When PdTiO₄ (I4̄m2) is calculated with r²SCANh, the theoretical energy gap is 0.72 eV.